DFT results

- heterogenite-3R (CoHO2), (11-20) surface plane, 11.4 Å thick film: PBEsol largest atomic spin magnetic moment 1.789 Bohr magnetons
- CsLi2Sb in Pmmn, (100) surface, 19.1 Å film: PBEsol CBM depth below vacuum 2.46 eV